Formula, Symmetry, Case, Functional, Remark, Result
AuBi3O6, "P2/m, no. 10", -, MGGAC, doubtful, hole mass (harmonic mean over directions) 1.927 m_e
C7H6ClNO2, "P-1, no. 2", pressurized to 4.5 GPa, DFT-r2SCAN, -, hole mass (harmonic mean over directions) 3.164 m_e
hafnium trisulphide (HfS3), "P21/m, no. 11", uniaxial [100] strain of +3%, DFT (LDA), -, "hole mass (harmonic mean over directions) 0.718 m_e; energy relative to the unstrained cell 6.264 meV/atom; uniaxial stress, positive in tension 3.405 GPa"
NaCrTe2, P-3m1, -, MGGAC, -, hole mass (harmonic mean over directions) 0.430 m_e; largest spin moment on one atom 3.247 μB
SnBr4, C2/c, at 8 GPa, r²SCAN+D3(BJ), -, hole mass (harmonic mean over directions) 0.658 m_e
C5H8Te3, "C2/c, no. 15", -, DFT (LDA), -, hole mass (harmonic mean over directions) 1.405 m_e
strontium dioxide (SrO2), "C2/c, no. 15", -, MS-B86bl, doubtful: the differences between the cells may be largely numerical noise or rounding, hole mass (harmonic mean over directions) 1.724 m_e
Al5InP2As4, "P3m1, no. 156", -, DFT-r2SCAN, -, hole mass (harmonic mean over directions) 0.313 m_e; median energy of the optical transitions 4.841 eV